{"formula": "V_O near the a-SiO2/β-Ga2O3(-201) interface", "case": "0.4 Å into the amorphous SiO2 from interface 2, at a site bonded to 2 Ga + 1 Si", "xc": "HSE06", "remark": "one site in one model; this method missed its lab check; includes rebonding", "vertical level above valence band of β-Ga2O3 (charge +1 to +2) [eV]": 1.31, "relaxation energy after the vertical transition from charge +1 to +2 [eV]": 2.16, "total mass-weighted displacement, +2/+1 [amu^½ Å]": 10.6}